adatom of H on free-standing monolayer MoS2 (2H) under 2% biaxial tension by r2SCAN+rVV10 (remark: not checked against measurements) -> binding energy of the free neutral atom to the sheet (positive if bound) 0.85 eV
free-standing 2H-MoTe2 monolayer with an Fe interstitial inside the layer by r2SCAN+rVV10 (remark: not checked against measurements) -> binding energy of the free neutral atom to the sheet (positive if bound) 3.49 eV
Li adatom defect in free-standing monolayer MoSe2 (2H phase) by rev-vdW-DF2 (remark: depends on the cell's size; not checked against measurements) -> binding energy of the free neutral atom to the sheet (positive if bound) 1.49 eV
an adatom of K on free-standing monolayer 2H-WS2 by r2SCAN+rVV10 (remark: depends on the cell's size; not checked against measurements) -> binding energy of the free neutral atom to the sheet (positive if bound) 1.63 eV
an adatom of Sn on free-standing monolayer 2H-WSe2 by HSE06 (remark: not checked against measurements) -> binding energy of the free neutral atom to the sheet (positive if bound) 0.61 eV
an adatom of H on free-standing monolayer InSe by HSE06 (remark: the same atoms are lower as another defect; not checked against measurements) -> binding energy of the free neutral atom to the sheet (positive if bound) 0.56 eV